Compound; Case; Functional; Remark; Result
In-Ga-Zn oxide (amorphous, 3:2:1 metal atomic ratio); "O atom (of a hydroxyl; neighbours Ga at 2.04 Å (which has 5 O), In at 2.19 Å (6 O), In at 2.27 Å (4 O); H at 0.983 Å; 0.98 Å from the defect) at interstitial H (charge -1; as a hydroxyl; nearest metals Ga at 2.5 Å, Ga at 2.6 Å, Ga at 2.6 Å, In at 2.8 Å and In at 2.8 Å)"; LAK on r²SCAN geometries; "such values missed their lab check; a learned potential made the glass; it may ionize in a larger cell; metals trap two of the electrons, and in HSE06 such forms are almost never as stable as charge +1; includes a lasting rearrangement of the glass"; "nuclear quadrupole coupling constant C_Q of ¹⁷O -5.36 MHz; asymmetry parameter of the nuclear quadrupole interaction 0.37"
hydroxylated α-Al₂O₃(0001) surface bearing 15.3 bridging OH per nm²; reaction O-H* + Y(MeCp)3 → O-Y(MeCp)2* + MeCpH (first ligand exchange), 1.37 nm² cell; r²SCAN+rVV10; not checked against measurements; "energy of reaction ΔE_r (reactants and products both separated) -0.01 eV; ΔE from infinitely separated reactants to infinitely separated products for the best of the sites tested -0.60 eV; reaction energy ΔE from non-interacting reactants to adsorbed products, desorption not included -0.53 eV; desorption energy of the gaseous byproduct 0.51 eV"